YAuH2O4 in Pm was studied in DFT (r2SCAN), where its mean density of states in a window of roughly ±0.4 eV centred on E_F equals 0.288 states/eV per atom.

Within DFT (r2SCAN), Ga_Ge (site 2 of 5) in monoclinic WGeSi in Cm (1 of 15 replaced) is found to have a mean density of states in a window of roughly ±0.4 eV centred on E_F of 0.168 states/eV per atom.

Within WC, rhombohedral InPd in R3̄m (remark: doubtful) is found to have a mean density of states in a window of roughly ±0.4 eV centred on E_F of 0.380 states/eV per atom.

Within PBE+D3(BJ), Sb_Se in hexagonal ZrSeTe in P6̄m2 (1 of 8 replaced) is found to have a mean density of states in a window of roughly ±0.4 eV centred on E_F of 0.481 states/eV per atom.

tetragonal FeLiAs in P4/nmm was studied in DFT (PBEsol) (remark: doubtful), where its mean density of states in a window of roughly ±0.4 eV centred on E_F equals 0.609 states/eV per atom.

Within DFT (PBEsol), Se_S in tetragonal ordered Ta₀.₅Nb₀.₅S₄ in P422 (x_Se = 12.5%) is found to have a mean density of states in a window of roughly ±0.4 eV centred on E_F of 0.241 states/eV per atom.

rhombohedral Al₉Ba₅ in R3̄m was studied in PBE+D3, where its mean density of states in a window of roughly ±0.4 eV centred on E_F equals 0.501 states/eV per atom.

Within DFT (PBEsol), Bi_Si in orthorhombic PdPtGeSi in Pmn2₁ (x_Bi = 25%) is found to have a mean density of states in a window of roughly ±0.4 eV centred on E_F of 0.332 states/eV per atom.

Ge_Al in cubic SnAlZr₆ in Pm3̄ (1 of 4 replaced) was studied in DFT (r2SCAN), where its mean density of states in a window of roughly ±0.4 eV centred on E_F equals 1.157 states/eV per atom.

F substituting for O (next to 2 Ir and 1 Ti) in TiIrO4 in Cmmm (1 in 16) was studied in DFT (PBE), where its mean density of states in a window of roughly ±0.4 eV centred on E_F equals 0.320 states/eV per atom.

trigonal TiHfSe₂Te₂ in P3m1 was studied in r2SCAN+D3(BJ) (remark: doubtful), where its mean density of states in a window of roughly ±0.4 eV centred on E_F equals 0.236 states/eV per atom.

Within DFT (PBE), Pt_Pd in cubic PdFeMnSi in F4̄3m (x_Pt = 25%) is found to have a mean density of states in a window of roughly ±0.4 eV centred on E_F of 0.456 states/eV per atom, a spin polarisation in the vicinity of the Fermi level of 49.04 %, a total spin moment per cell of 19.74 μB and a maximum atom-resolved spin moment of 3.146 μB.

In_Tl in cubic TlNa in Fd3̄m (x_In = 12.5%) was studied in PBE+D3(BJ), where its mean density of states in a window of roughly ±0.4 eV centred on E_F equals 0.281 states/eV per atom.

orthorhombic Re₂YSiC in Cmcm was studied in DFT (r2SCAN), where its mean density of states in a window of roughly ±0.4 eV centred on E_F equals 0.470 states/eV per atom.

Within DFT (PBEsol), neutral Hᵢ in orthorhombic NbTaTi₂B₈ in Pmmm (supercell of 24 atoms) is found to have a mean density of states in a window of roughly ±0.4 eV centred on E_F of 0.259 states/eV per atom.

Within DFT (PBEsol), NiPd3 in Pm-3m is found to have a mean density of states in a window of roughly ±0.4 eV centred on E_F of 1.542 states/eV per atom, a spin polarisation in the vicinity of the Fermi level of -39.19 %, a polycrystalline shear modulus in the Voigt-Reuss-Hill approximation of 68.92 GPa, a polycrystalline Young's modulus (Hill) of 185.8 GPa, a frequency of the highest optical mode at Γ in the computed cell of 240.8 cm-1 and a maximum atom-resolved spin moment of 0.765 μB.